Computed values

CsGaS2-mC16 | DFT-HSE06 | computed minimum direct energy gap: 4.31 eV
Ra2AgO3 (P42/mmc) | DFT-r2SCAN | cell volume per atom: 19.9 Å3/atom
LaPtSi2 (Immm) | DFT-r2SCAN | formation energy: -1.01 eV per atom
NaTaSb2O6 (P-31c) | DFT-r2SCAN | density ρ: 5.33 g/cm³ | ΔE vs. competing phases: 79 meV atom⁻¹ | cohesive energy: 5.19 eV per atom
Zr6CoTl2 (P-62m) | DFT-r2SCAN | density ρ: 8.62 g/cm³ | ΔE vs. competing phases: 12 meV atom⁻¹ | cohesive energy: 4.98 eV per atom | electronic DOS g(E_F): 0.80 per eV per atom
La2Au2InBi (Pmc2_1) | DFT-PBE | density ρ: 9.96 g/cm³ | ΔE vs. competing phases: 27 meV atom⁻¹ | cohesive energy: 4.04 eV per atom | electronic DOS g(E_F): 0.123 per eV per atom
Mn6Co6BP5 (P-62m) | DFT-r2SCAN (remark: the magnetic order is undecided) | total magnetic moment per atom: 1.21 μB/atom
LiAgO2 (C2/m) | DFT-r2SCAN | density ρ: 5.61 g/cm³ | ΔE vs. competing phases: 43 meV atom⁻¹
Gd8O5N4H2 (R3m) | DFT-r2SCAN | cell volume per atom: 14.7 Å3/atom
Sc2Co3Si5 (Ibam) | DFT-r2SCAN | formation energy: -0.67 eV per atom
CaY2HfO6 (Cmm2) | DFT-HSE06 | formation energy: -3.29 eV per atom
AgMnCrO4 (Imma) | r2SCAN+U | cell volume per atom: 11.3 Å3/atom